| Crystal | Space group | Case | Functional | Remark | Result |
|---|---|---|---|---|---|
| fluorinated (10-10)-oriented wurtzite ZnO, fluorine areal density 11.9×10¹⁴ cm⁻² | - | reaction ZnI* + F* → Zn vacancy + ZnFI(g) at a top Zn atom (originally bonded to 4 F and 1 O), A = 1.34 nm² per surface cell | RPBE//r2SCAN+rVV10 | not checked against measurements; the surface is metastable, as it has a lower form | desorption energy of the etch product 1.04 eV |
| gaseous Hf(MeCp)⁺ | - | singlet, cation of: (methylcyclopentadienyl)hafnium | PBE0-D3(BJ)//ωB97X-D3(BJ) | a ground state's spin is unsure | electronic energy of the triplet relative to the singlet -0.03 eV |
| deposition reaction MoCl4 + 3 SiH3N(CH3)2 → MoSi2 + SiCl4 + 3 CH3NCH2 + 6 H2 (solid MoSi2, all other species gaseous) | - | - | RPBE//rev-vdW-DF2 | this method missed its lab check, putting depositions too far uphill | electronic reaction energy 0.11 eV; reaction free energy with each gas at 1 bar (200 °C) -3.72 eV; reaction free energy with each gas at 1 bar (300 °C) -4.38 eV; reaction free energy with each gas at 1 bar (400 °C) -5.04 eV |
| AlH2(CH3) on Al/Sc-terminated Al3Sc(111) | - | - | r2SCAN+rVV10//rev-vdW-DF2 | the same calculation in rev-vdW-DF2 missed its lab check on binding energies; some starts fell apart, so it may be short-lived | harmonic free energy of adsorption at 10 Pa (200 °C) -0.92 eV; harmonic free energy of adsorption at 10 Pa (300 °C) -0.66 eV; harmonic free energy of adsorption at 10 Pa (400 °C) -0.41 eV |
| gaseous Ru(allyl)2(CO)⁻ | - | doublet, anion of: bis(allyl)(carbonyl)ruthenium | ωB97X-D3(BJ) | - | shortest Ru-C distance (center to ligand) 1.865 Å; longest Ru-C distance (center to ligand) 2.211 Å; C-Ru-allyl angle 105 degrees; allyl-Ru-allyl angle 150 degrees |
| CuAu-type In0.5Ga0.5As | - | gallium-on-arsenic antisite defect (Ga(As)), chemically ordered alloy, most stable configuration at every charge state | DD-r2SCAN | not checked against measurements | lowest principal value of the elastic dipole (positive if it expands the crystal) (charge 0) -9.9 eV; middle principal value of the elastic dipole (positive if it expands the crystal) (charge 0) 5.2 eV; highest principal value of the elastic dipole (positive if it expands the crystal) (charge 0) 6.6 eV |
| tetragonal CdPt5As | P4/mmm, No. 123 | r2SCAN-relaxed structure | DFT-PBEsol | - | ballistic conductance per area (across the (001) plane) 0.486 ×10¹⁵ S/m²; ballistic conductance per area (across the (100) plane) 0.483 ×10¹⁵ S/m²; ballistic conductance per area (across the (110) plane) 0.486 ×10¹⁵ S/m²; ballistic conductance per area (across the (101) plane) 0.503 ×10¹⁵ S/m²; ballistic conductance per area (across the (111) plane) 0.499 ×10¹⁵ S/m² |
| diamond cubic Si | Fd-3m | Ga on Si's site, in its lowest form at each charge | DFT (r2SCAN) | - | relaxation volume (charge -1, Fermi level at the valence band top) 2.6 Å³; relaxation volume (charge -1, Fermi level at the conduction band bottom) 5.5 Å³; slope of the formation energy with tensile biaxial strain in the (001) plane (charge -1, Fermi level at the valence band top) -20 meV/%; slope of the formation energy with tensile strain under uniaxial stress along [110] (charge -1, Fermi level at the valence band top) -10 meV/% |